Calculations on alpha-hafnium with PBE (remark: without LO-TO splitting) yield a top zone-centre optical mode of 95 cm^-1.